1. RuFeAl2 in Fm-3m, (110) surface, 4.1 Å film: PBEsol mean distance to the nearest neighbour 2.576 Å, distance between the film's outermost nuclei 2.651 Å, shortest distance between two atoms 2.569 Å